Simulation summary

When a surface In atom (bonded to 3 P, and to N of the adsorbate; 0.3 Å below the adsorbate-free surface's top heavy atom) beside intact adsorbed SiMe3(NMe2) on bare InP(110) (coverage 0.68 per nm²) is calculated with HSE06 ΔSCF on r²SCAN+rVV10 geometries (remark: its lab check passed, but had no case like this; its calibration, in a metal, may not carry over), the In 3d5/2 binding energy (referenced to the vacuum level of the adsorbate-free surface, calibrated to one measured line) is 449.25 eV. When a surface In atom (bonded to 5 O; 1.5 Å below the adsorbate-free surface's top heavy atom) beside the adsorbed product of the step O-InMe2* + H2O2 → O-InMe(OMe)* + H2O (earlier: InMe3 binds at O-H and loses Me as CH4) on hydroxylated bixbyite In2O3(111) surface with 3.4 bridging OH groups per nm² (coverage = 0.56/nm2) is calculated with r²SCAN ΔSCF on r²SCAN+rVV10 geometries (remark: its lab check passed, but had no case like this; its calibration, in a metal, may not carry over; the product may have lower forms), the In 3d5/2 binding energy (referenced to the vacuum level of the adsorbate-free surface, calibrated to one measured line) is 448.75 eV.